DFT results

crystal, symmetry, theory, result
trigonal As2K2Se6Sn, P-3, r2SCAN+rVV10, E above hull 0.0 meV/atom; cohesive energy (E_coh) 3.18 eV per atom; D_calc 4.32 g/cm3; formation energy with SOC -0.660 eV per atom
tetragonal HfIn5Pd, P4/mmm, r2SCAN meta-GGA, per-atom electron population of the occupied Hf(5d) states 3.2; barycentre of the filled part of the Hf 5d band referenced to the Fermi energy -2.52 eV; per-atom electron population of the occupied Pd(4d) states 9.3; barycentre of the filled part of the Pd 4d band referenced to the Fermi energy -3.93 eV; per-atom electron population of the occupied In(5s) states 1.1; barycentre of the filled part of the In 5s band referenced to the Fermi energy -6.23 eV
hexagonal AuCsH3K, P63/mmc, r2SCAN meta-GGA, E_f -0.3 eV per atom
Fr2Pa2S5, Cmce, r2SCAN+rVV10, net magnetization 0.092 T